First-principles data

CrAl8 intermetallic [I4/mmm] by SevenNet-0 (machine-learned potential) → ΔEf -0.09 eV atom⁻¹
Ag8Cu intermetallic [C2/m] by GFN1-xTB (tight binding) → mean atomic volume 18.4 Å³ per atom
pyrite-type SiN2, under uniaxial strain of +1.2% in the [001] direction by r2SCAN+rVV10 → electron band mass 0.63 m_0
Pd3Ag2Cu2 [C2/m] by EAM (force field) → lowest optical-branch frequency at the BZ center (negative for an imaginary mode) 88.20 cm⁻¹